Calculated properties

When a complex of a vacancy on the hafnium sublattice and a hydrogen interstitial in zircon-type HfSiO₄ is calculated with HSE06 hybrid DFT, the (-/3-) level relative to the valence band maximum is 1.89 eV and the (-/3-) level's depth below the conduction band minimum is 5.35 eV. We ran HSE06 hybrid DFT on a (010)-oriented La₄Ga₂O₉ cuspidine surface (terminated by 2 Ga over 2 O, half a layer of O, 2 O and 2 La, from the bulk band edges) and found that its IP is 6.63 eV. We ran HSE06 hybrid DFT on a (001)-oriented tetragonal Ba₂CoSi₂O₇ surface (terminated by 2 Ba over 2 O, from the bulk band edges) and found that its electron affinity χ is -2.15 eV. We ran r²SCAN+rVV10 on NiV2Se4 [P-3m1] and found that its calculated Eg (monolayer) is 0.16 eV and its calculated minimum spin-conserving direct band gap of the monolayer is 0.40 eV. When a hydrogen interstitial in fergusonite TbTaO₄ is calculated with DD-RSH-CAM (remark: 4f levels left out), the (+/-) level relative to the valence band maximum is 4.97 eV and the (+/-) level's depth below the conduction band minimum is 2.01 eV. When a zinc-on-gold antisite defect in monoclinic zinc gold fluoride (ZnAu₂F₈) [P2₁/c] is calculated with DD-RSH-CAM (remark: further charges may be stable), the acceptor ionization energy (0/-) is 3.28 eV and the (0/-) level's depth below the conduction band minimum is 3.84 eV. We ran r²SCAN with HSE06 band edges on a nitrogen atom occupying an oxygen lattice site in trigonal calcium magnesium oxide (Ca₂MgO₃) [P3̄m1] (site 2d at 1/3 2/3 0.85, in the growth that favours it most) and found that its formation energy (EF = Eg/2) is 1.09 eV. When an aluminum atom occupying a germanium lattice site in olivine-type Ca₂GeO₄ is calculated with r²SCAN with HSE06 band edges (remark: further charges may be stable), the number of unpaired electrons in the 0 charge state is 1 and the number of unpaired electrons in the -1 charge state is 0.00.